Simulation summary

Formula  Case  Method  Remark  Result
low-cristobalite SiO₂ (101) facet carrying trimethylsilyloxy groups at 2.4/nm² and OH at 2.4/nm²  C atom (in a molecule with no bond to the surface; bonded to 3 H and N; one of 2 alike) of intact adsorbed 1,3-dimethylimidazol-2-ylidene, coverage 0.61 per nm²  HSE06 ΔSCF on r2SCAN+rVV10 geometries  not checked against measurements; one of several forms of this termination  core-level C 1s binding-energy shift (relative to C bonded to 3 H and N in gaseous IMe) -0.56 eV
OH-terminated m-HfO₂(001) (7.6 bridging OH nm⁻²)  C atom (in C12H29N3Ta; bonded to 2 H, N and C; one of 4 alike) of the adsorbed product of the step O-H* + Ta(NtBu)(NEt2)3 → O-Ta(NtBu)(NEt2)2* + HNEt2, coverage 0.95 per nm²  HSE06 ΔSCF on r2SCAN+rVV10 geometries  not checked against measurements; the product may have lower forms  core-level C 1s binding-energy shift (relative to C bonded to 2 H, N and C in gaseous Ta(NtBu)(NEt2)3, a mean over 6 such atoms) -0.50 eV
Si₀.₅Ge₀.₅(100) with all dimers as OH–Si–Ge–H, alternating in orientation along the row  C atom (in CO; bonded to O, and to Si and Ge of the surface) of reacted CO (inserted into a surface Ge-Si bond), coverage 0.82 per nm²  HSE06 ΔSCF on r2SCAN+rVV10 geometries  not checked against measurements; one random arrangement of the alloy; other products may be lower; less sure, as electrons probably drifted into a level that the hole pulls down  core-level C 1s binding-energy shift (relative to C bonded to O in gaseous CO) -6.41 eV
Si(100)-(2×1), with one F on each dimer atom  C atom (in C6H15O3Si; bonded to 2 H, O and C; one of 3 alike) of reacted Si(OEt)4 (split into C6H15FO3Si (with F from the slab, with no bond to the surface) and C2H5O (on Si)), coverage 0.85 per nm²  HSE06 ΔSCF on r2SCAN+rVV10 geometries  not checked against measurements; other products may be lower  core-level C 1s binding-energy shift (relative to C bonded to 2 H, O and C in gaseous Si(OEt)4) 0.06 eV
β-Si₃N₄(0001) (6.0 NH₂/nm², 6.0 NH/nm²)  C atom (in C4H14HfN3; bonded to 3 H and N; one of 4 alike) of the adsorbed product of the step N-Hf(NMe2)3* + NH3 → N-Hf(NH2)(NMe2)2* + HNMe2 (earlier: Hf(NMe2)4 binds at N-H and loses NMe2 as HNMe2), coverage 0.67 per nm²  PBEsol ΔSCF on r2SCAN+rVV10 geometries  not checked against measurements; the product may have lower forms  core-level C 1s binding-energy shift (relative to C bonded to 3 H and N in gaseous Hf(NMe2)4, a mean over 8 such atoms) -1.69 eV
hydroxylated monoclinic ZrO2(-111), with 4.5 bridging OH per nm²  C atom (bonded to 3 H and O; one of 3 alike) of intact adsorbed Si(nPr)(OMe)3, coverage 0.75 per nm²  HSE06 ΔSCF on r2SCAN+rVV10 geometries  not checked against measurements; a bond of the surface opens  core-level C 1s binding-energy shift (relative to C bonded to 3 H and O in gaseous Si(nPr)(OMe)3, a mean over 3 such atoms) -0.44 eV
1 ML H(fcc)/Ru(0001)  C atom (in C8H21HfO4; bonded to 2 H, O and C; C-O 1.45 Å, C-C 1.51 Å) of reacted Hf(OEt)4 (turned into C8H21HfO4 (with H from the slab, on Ru)), coverage 0.63 per nm²  r2SCAN ΔSCF on r2SCAN+rVV10 geometries  not checked against measurements; other products may be lower  core-level C 1s binding-energy shift (relative to C bonded to 2 H, O and C in gaseous Hf(OEt)4, after adding the adsorbate-free surface's work function) -0.35 eV; initial-state part of the C 1s shift (relative to C bonded to 2 H, O and C in gaseous Hf(OEt)4, after adding the adsorbate-free surface's work function) 1.20 eV; final-state (screening) part of the C 1s shift (relative to C bonded to 2 H, O and C in gaseous Hf(OEt)4, after adding the adsorbate-free surface's work function) -1.55 eV
bare Ir(111)  C atom (bonded to 2 H, N and C; one of 2 alike) of intact adsorbed HNEt2, coverage 0.98 per nm²  RPBE ΔSCF on r2SCAN+rVV10 geometries  not checked against measurements  core-level C 1s binding-energy shift (relative to C bonded to 2 H, N and C in gaseous HNEt2, after adding the adsorbate-free surface's work function) -0.46 eV
SiO₂/4H-SiC(112̄0) stack  C atom (bonded to 3 Si at 1.75 to 1.78 Å; 2.9 Å from the defect's centre; 1.0 Å into the 4H-SiC from the interface) at a C vacancy (charge 0; 2.2 Å into the 4H-SiC from the interface) in a stack  HSE06 ΔSCF  atoms' shifts narrowly missed their lab check; one small model of the interface; atoms move off their sites  core-level C 1s binding-energy shift (relative to the mean line inside the 4H-SiC without the defect) -2.02 eV
Al(111) (clean surface)  C atom (in C5H7O2; bonded to H and 2 C) of the adsorbed product of the step Cu(acac)2 → Cu(acac)* + acac*, coverage 0.91 per nm²  RPBE ΔSCF on r2SCAN+rVV10 geometries  not checked against measurements; the product may have lower forms  core-level C 1s binding-energy shift (relative to C bonded to 4 H in gaseous CH4, after adding the adsorbate-free surface's work function) -2.62 eV